Q: What does RPBE//r²SCAN+rVV10 give for hexafluoroacetylacetone (enol) adsorbed on W (110), bare (1.13 nm² supercell) (remark: not checked against measurements)?
A: The E_ads of the molecule (negative = bound) is -1.11 eV.